When an O vacancy with added NH near the interface of amorphous SiO2 on amorphous InGaZnO4 (6.4 Å into the amorphous InGaZnO4 from interface 1) is calculated with r2SCAN (remark: one site in one model; a metastable level in HSE06; the glass itself may hold the carrier; the passivant doesn't stay bonded at the defect; includes a wider rearrangement of the stack; an unsure charge correction; the same calculation in HSE06 missed its lab check), the (+3/+2) charge transition level above the VBM of amorphous InGaZnO4 is 1.44 eV and the (+2/+1) charge transition level above the VBM of amorphous InGaZnO4 is 1.13 eV.